Computed values

Compound, Symmetry, System, Method, Remark, Result
"missing O atom with 2 H atoms added, near the boundary of amorphous Al2O3 on amorphous InGaZn4O7", -, 2.2 Å into the a-InGaZn4O7 from interface 1, DFT (r2SCAN), one site in one model; not checked against measurements, "binding energy relative to 2 separated H interstitials 6.9 Å deep in amorphous InGaZn4O7 (positive for binding), with the Fermi level at the a-InGaZn4O7 CBM -0.89 eV"
"2,2,6,6-tetramethyl-3,5-heptanedione (enol) adsorbed on hydroxylated monoclinic HfO2(-111), with 2.3 terminal OH and 2.3 bridging OH per nm²", -, "coverage 0.57 per nm², intact", r²SCAN+rVV10, "not checked against measurements; at best metastable, as a reacted form is lower in r2SCAN+rVV10", binding energy to the surface (negative if bound) -1.75 eV
"SOCl2 adsorbed on bare Si(100), with buckled dimers (p(2×2))", -, "coverage 0.85 per nm², intact", r²SCAN+rVV10, "at best metastable, as a reacted form is lower in r2SCAN+rVV10; a bond of the surface opens", "surface distortion energy 1.79 eV; adsorbate deformation energy 2.58 eV; adsorbate-slab interaction energy, excluding deformation energies -7.00 eV; nonlocal correlation contribution to the adsorption energy (dispersion) -0.34 eV; ΔZPE of adsorption 0.00 eV; highest harmonic wavenumber of the adsorbate 792 1/cm"
clean amorphous InGaZnO4 surface, -, "C atom (in C2H8NSi; bonded to 3 H and N; C-N 1.50 Å) of reacted SiH3(NMe2) (split into C2H8NSi (on O and Zn) and H (on Ga)), adsorbed at an areal density of 0.86/nm²", HSE06 ΔSCF on r²SCAN+rVV10 geometries, "not checked against measurements; one small patch, and a learned potential made the glass; other products may be lower", core-level C 1s binding-energy shift (relative to C bonded to 3 H and N in gaseous SiH3(NMe2)) 0.37 eV
MoSi2, I4/mmm, "randomly placed interstitial H atoms, 3.2 per 100 lattice sites", DFT (PBEsol), -, "r.m.s. atomic displacement √⟨u²⟩ relative to the lattice sites 0.04 angstrom; largest principal strain against the perfect crystal at equal volume (in any cell, uncertain by up to 2 points) 0.2 %; average number of Si neighbors per interstitial atom 2; average number of Mo neighbors per interstitial atom 2"
amorphous In-Zn oxide (In:Zn = 1:3), -, "Zn atom (neighbours O at 1.93, 2.04, 2.12 and 2.15 Å; H at 1.77 Å; nearest metal Zn at 2.66 Å; 1.77 Å from the defect) at interstitial H (charge -1; as H on metal; nearest metals Zn at 1.8 Å, Zn at 1.9 Å, In at 2.1 Å, Zn at 2.9 Å and Zn at 3.0 Å)", LAK on r²SCAN geometries, "such values missed their lab check; a learned potential made the glass; usually not the lowest form at this charge; the sign means little, as η is near 1", QCC C_Q for Zn-67 7.7 MHz; quadrupole asymmetry parameter η 0.84
cubic Laves phase Au2Na, -, structure optimized with r2SCAN, PBEsol + Boltzmann transport with a constant mean free path, the same calculation in r2SCAN missed its lab check, apparent carrier concentration from the magnitude of the mean Hall coefficient at 295 K 3.76 ×10²² cm⁻³; μ_H/λ at 295 K (mean free path λ in nm) 1.07 cm²/(V s)
"a 6-atom Ru cluster on θ-TaN(0001), with a full layer of NH in the places of the next N", -, lowest heaped or upright form, DFT (PBEsol), an idealized termination, "minimum Ru-Ru interatomic distance in the cluster 2.22 angstrom; shortest interatomic distance to N in the surface 2.14 angstrom; cluster net charge from Bader analysis 0.65 e; total Hirshfeld spin moment of the cluster 0.6 μB; cluster–support adhesion energy, E_adh (gas-phase cluster fixed in the adsorbed geometry as reference, positive for binding) 3.79 eV"
O vacancy close to the interface of polar 4H-SiC surfaces with nitrided SiO2, -, "interface 2: nitrided SiO2/4H-SiC(000-1), C face, depth into amorphous SiO2: 1.5 Å, site coordination: 2 Si", hybrid DFT (HSE06), one site in one model; this method missed its lab check, "+2/0 trap level above the valence band edge of 4H-SiC 0.62 eV; energy of the 4H-SiC CBM above the +2/0 transition level 2.51 eV; trap energy E_T − E_V for the +2/0 transition, with respect to the a-SiO2 valence band 2.90 eV; E_C − E_t (+2/0, a-SiO2) 4.57 eV"
B-tantalum pentoxide, -, silicon substitutional on tantalum (SiTa), r²SCAN with HSE06 band edges, this method missed its lab check, highest thermodynamically stable charge state 3 e; lower limit of the stable charge states -1 e
addition reaction MoOF4 + CH3OH → Mo(CH3O)(OH)F4 in the gas phase, -, -, ωB97M-V//ωB97X-D3(BJ) (ωB97X-V for some structures), not checked against measurements, H(TS) − H(separated reactants) at 298 K on the singlet (S = 0) surface 85.1 kJ/mol
bare W(110), -, "O atom (bonded to C, and to 2 W of the surface) of intact adsorbed MeCHO, coverage 0.88 per nm²", r²SCAN ΔSCF on r²SCAN+rVV10 geometries, "its lab check passed, but had no case like this", binding energy E_b of the oxygen 1s level with respect to the Fermi energy after calibration to one experimental line 531.44 eV
amorphous indium gallium zinc oxide with In:Ga:Zn = 1:3:6, -, -, DFT (r2SCAN), a learned potential made the glass, high-frequency dielectric constant 3.93; density 5.44 g/cm³
Cu2O(100) with 5.6 bridging OH per nm² (a model of copper's native oxide), -, "reaction Ru(EtCp)2 → C14H17Ru* + H* (by C-H scission; Ru(EtCp)2 = bis(ethylcyclopentadienyl)ruthenium) at a full inhibitor layer of butylphosphonic acid (bound by BuPO3H2 + OH* → PC4H10O3* + H2O; 5.6 per nm²), less one molecule per cell,, 1.43 nm² cell, gas at 10 Pa", transition-state theory on HSE06-D3(BJ)//r²SCAN+rVV10, "not checked against measurements; a surface atom is drawn up, over an unknown barrier; from a constrained structure, not a true saddle; the reference layer relaxed to a lower form; with estimated vibrations", Arrhenius activation energy of the reaction from the adsorbed state at 250 °C 3.59 eV; log10(k/s⁻¹) from the adsorbed state at 250 °C -20.5; log10 of the reaction probability per surface collision at 250 °C -33.0
wurtzite gallium nitride, "P63mc, No. 186", "chromium substitutional on gallium (CrGa), charge 0, spin 3/2, about C1 symmetry, nucleus: Ga with 4 N at 1.94 to 1.96 Å, 3.16 Å from the atom with the most spin", hybrid DFT (HSE06), -, ⁶⁹Ga nuclear quadrupole coupling eQV_zz/h 4.79 MHz; η 0.13; spin density integrated over the atom's Voronoi cell 0.004 electrons; s-projected spin magnetization within the atom's PAW sphere 0.003 electrons; site-projected net spin of p character (PAW sphere) 0.003 electrons
2H-tungsten diselenide, -, boron substitutional on tungsten (BW), r²SCAN+rVV10 with HSE06 band edges, such peaks were too low in GaN; this method missed its lab check on levels, peak emission energy E_em for electron capture at charge 0 (if radiative) 0.79 eV
a-InGaZnO (In:Ga:Zn = 2:3:1), -, "O atom (bonded to 1 In, 1 Ga and 2 Zn at 1.96 to 2.21 Å), non-defective cell, melt-quench realization 2", r²SCAN with semicore states, such values missed their lab check; a learned potential made the glass, nuclear quadrupole coupling constant C_Q of ¹⁷O -2.21 MHz
interstitial Se inside the layer in free-standing monolayer GaSe, -, -, hybrid DFT (HSE06), such values missed their lab check, (0/-) level relative to the valence band maximum 2.90 eV; (0/-) level's depth below the conduction band minimum -0.06 eV; ε(0/-1) vs. vacuum -3.41 eV; (-/2-) level relative to the valence band maximum 3.04 eV; (-/2-) level's depth below the conduction band minimum -0.19 eV; ε(-1/-2) vs. vacuum -3.27 eV
the reaction CH3I* → CH3* + I* on Mo(321), -, -, rev-vdW-DF2, not checked against measurements, reaction energy with each species adsorbed separately -2.38 eV
gaseous ReO2H, -, name: hydridodioxorhenium, ωB97M-V without VV10//ωB97X-D3(BJ), a ground state's spin is unsure, total dipole moment 1.49 D
the gas-phase dissociative electron attachment e⁻ + MgH(vinyl) → MgH + C2H3⁻, -, -, ωB97M-V//ωB97X-D3(BJ), not checked against measurements, thermodynamic threshold energy at 0 K 2.44 eV
cluster of 3 Mn atoms on adsorbate-free Ge(100) in the p(2×2) buckled-dimer reconstruction, -, "lowest-energy configuration found, surface reaction allowed", r²SCAN+rVV10, "may include a change of the surface itself; an atom lies within the surface; it reacts with the surface, and a lower structure may well be missing", "minimum Mn-Mn interatomic distance in the cluster 2.86 angstrom; shortest interatomic distance to Ge in the surface 2.51 angstrom; cluster net charge from Bader analysis 2.17 e; total Hirshfeld spin moment of the cluster 4.5 μB; cluster–support adhesion energy, E_adh (gas-phase cluster fixed in the adsorbed geometry as reference, positive for binding) 7.21 eV"
hexagonal boron nitride, -, vanadium substitutional on boron, DD-RSH-CAM, this method missed its lab check, highest thermodynamically stable charge state 2 e
dissociation of SiClOCH(CH2N(CH3)2)(CH3)* into SiOCH(CH2N(CH3)2)(CH3)* and Cl* on Si-terminated NiSi2(111), -, -, r²SCAN+rVV10//rev-vdW-DF2, the same calculation in rev-vdW-DF2 missed its lab check, forward activation barrier from the adsorbed reactant 0.34 eV